the reaction Ti(N(CH3)2)2Cl2* + Si* → Ti(N(CH3)2)2Cl* + SiCl* on Si-terminated C54-TiSi2(111); rev-vdW-DF2 (remark: the barrier may be too low, as DFT didn't follow the whole path); Ti-Cl distance in the transition state (breaking bond) 2.40 Å; Cl-Si distance in the transition state (forming bond) 2.61 Å; magnitude of the transition state's imaginary frequency (rigid slab) 88 cm-1; net Bader charge on the adsorbate in the transition state -1.12 e; zero-point correction to the forward barrier -0.04 eV
TiNCl₃* → TiNCl₂* + Cl* on N/Ti-terminated TiN(100); rev-vdW-DF2; Ti-Cl distance in the transition state (breaking bond) 3.78 Å; magnitude of the transition state's imaginary frequency (rigid slab) 46 cm-1; net Bader charge on the adsorbate in the transition state -1.39 e; zero-point correction to the forward barrier -0.01 eV
Langmuir–Hinshelwood step AlH(CH$_{3}$)$_{2}$* + Ti(N(CH$_{3}$)$_{2}$)2Cl$_{2}$* → AlH(CH$_{3}$)$_{2}$Cl* + Ti(N(CH$_{3}$)$_{2}$)2Cl* on the Al-terminated Al$_{3}$Ti(110) facet; rev-vdW-DF2 (remark: the program warned about an electronic state); Ti-Cl distance in the transition state (breaking bond) 3.52 Å; Cl-Al distance in the transition state (forming bond) 3.13 Å; magnitude of the transition state's imaginary frequency (rigid slab) 73 cm-1; net Bader charge on the adsorbate in the transition state -2.20 e; zero-point correction to the forward barrier -0.03 eV
reaction Ti(N(CH3)2)2Cl* → Ti(N(CH3)2)2* + Cl* on Al-terminated γ-TiAl(110); rev-vdW-DF2; Ti-Cl distance in the transition state (breaking bond) 3.40 Å; magnitude of the transition state's imaginary frequency (rigid slab) 63 cm-1; net Bader charge on the adsorbate in the transition state -1.35 e; zero-point correction to the forward barrier -0.04 eV